DFT results

the reaction HCOOH* → HCO* + OH* on Rh(111) precovered with 1.3 acac per nm², 1.57 nm² cell, acac: acetylacetonate by r2SCAN+rVV10//rev-vdW-DF2 (remark: the same calculation in rev-vdW-DF2 missed its lab check on clean surfaces' barriers; the barrier may be too high, as the path starts above the reactants' lowest state; the slab's lower magnetic state isn't used; the clean surface's value is doubtful; the clean surface's cell may differ in width) → E_TS(covered) − E_TS(clean), both relative to the gas phase -0.02 eV
conversion of surface-bound HCOOH to surface-bound COOH and one H adatom on Mo(110) with acac preadsorbed at an areal density of 2.3 nm⁻², 1.75 nm² cell, acac: acetylacetonate by RPBE//rev-vdW-DF2 (remark: the layer has a lower arrangement that the search missed; the saddle is mainly another motion than the bond's breaking; the clean surface's cell may differ in width) → E_TS(covered) − E_TS(clean), both relative to the gas phase 0.53 eV
reaction Ru(dmbd)(CO)3* → Ru(CO)3* + dmbd* on Ru(10-15) precovered with 5.9 O per nm², 1.69 nm² cell, dmbd: 2,3-dimethylbutadiene by optB88-vdW//rev-vdW-DF2 (remark: the same calculation in rev-vdW-DF2 missed its lab check on clean surfaces' barriers; the layer rearranges into a higher form than its reference, and a lower one may exist; the search may have missed a lower arrangement of the layer; a lower path, on which other bonds change too, may exist; the clean surface was searched harder than the layer; DFT didn't follow the whole path; it binds differently on the clean surface) → E_TS(covered) − E_TS(clean), both relative to the gas phase 1.96 eV